{"formula": "TiNiSi4", "sg": "F222", "case": "external pressure of 10 GPa", "xc": "PBEsol", "volume per atom [Å³/atom]": 12.3}
{"formula": "Sn9C", "sg": "Cm", "xc": "PBEsol", "near-Fermi-level density of states (DOS, window half-width ≈ 0.2 eV) [states/eV per atom]": 0.147}